Simulation summary

[DFT (r2SCAN)] Sc2Tc3Fe in P63/mmc: modulus of elasticity in shear = 55 GPa, E-modulus = 149 GPa
[r2SCAN+rVV10] AlCdSbS in R3m: cell volume per atom = 27.0 Å3/atom
[DFT (r2SCAN)] Ru3Co3Y2B4 in P6/mmm: bulk elastic modulus = 225 GPa
[r2SCAN+rVV10] BaCaTi2O6 in Amm2, (120) surface: surface energy = 1.46 J/m²
[r2SCAN+rVV10] CuGeSiP3 in Cm: cell volume per atom = 18.3 Å3/atom
[r2SCAN+rVV10] CuSn4S8 in F-43m: bulk elastic modulus = 62 GPa
[r2SCAN+rVV10] SbTe in P-3m1: magnetic moment per atom = 0.00 Bohr magnetons per atom
[the study of adsorption in HSE06 (starting from r2SCAN's structures)] CuZrGe2 in P4/nmm, (1 1 2) surface plane: E_ads(H) from HSE06 = -0.69 eV, HSE06 adsorption energy of OH = -1.275 eV, HSE06-calculated ΔE_H* − ΔE_OH* = 0.59 eV
[DD-r2SCANH] Al4TiO8 in C2/m: excess of the smallest direct bandgap over the fundamental bandgap at the DD-r2SCANH level = 0.02 eV
[DFT (r2SCAN)] B2 HfCo in Pm-3m: modulus of elasticity in shear = 86 GPa, E-modulus = 216 GPa
[DFT (r2SCAN)] α-gallium germanium telluride: bulk elastic modulus = 24 GPa
[DFT (r2SCAN)] Sc5As4Te in Immm, (001) surface: surface energy = 0.73 J/m²
[DFT (r2SCAN)] La3Ga5SiO14 in P3: calculated density = 5.73 g/cc, decomposition energy (negative if stable) = 1 meV/atom, crystal binding energy relative to isolated atoms = 5.87 eV atom⁻¹ [lab value: La3Ga5SiO14 (P321): density = 5.75 g/cm³ (single crystal)]
[DFT (r2SCAN)] VYB4 in Pbam, (1 1 0) surface plane: workfunction = 3.65 eV
[DFT (r2SCAN)] AlFe3C in R-3m, (11-20) surface plane: workfunction = 4.43 eV
[DFT (r2SCAN)] Al2CuAgSe4 in I-4: cell volume per atom = 23.0 Å3/atom